1T-platinum diselenide (space group P-3m1), neutral Pt interstitial, under -1.5% of biaxial strain in the (0001) plane, 27-atom cell; DFT (LDA); electronic DOS in a window of about ±0.4 eV centered on the Fermi energy 0.376 states/eV per atom
Ag1 Sb3 Zr5 (space group P6₃/mcm), Hf-on-Zr substitution (14-fold site), 10% Hf; AM05; electronic DOS in a window of about ±0.4 eV centered on the Fermi energy 0.653 states/eV per atom
rock salt zirconium carbide; rSCAN; electronic DOS in a window of about ±0.4 eV centered on the Fermi energy 0.137 states/eV per atom
Ge3 Mo2 Si5 W2 (space group Pm), neutral Si-on-W antisite defect (next to 4 Ge and 6 Si), 24-atom cell; optB88-vdW; electronic DOS in a window of about ±0.4 eV centered on the Fermi energy 0.329 states/eV per atom